Calculated properties

We ran RPBE on r2SCAN geometries on the Mo primary knock-on atom (PKA) in MoS2 (2H phase, CN = 6 (S), 150-atom supercell, T = 0 K, r2SCAN+rVV10 lattice parameters, v₀ ∥ [-1 0.73 0.27 -0.02], 55° from a bond axis, miss distance 0.8 Å to the Mo atom 3.1 Å ahead, single MD trajectory, 42.8 eV PKA) (remark: not checked against measurements; run without spin, though a magnetic state lies lower) and found that its stored energy of the relaxed damage is 8.94 eV.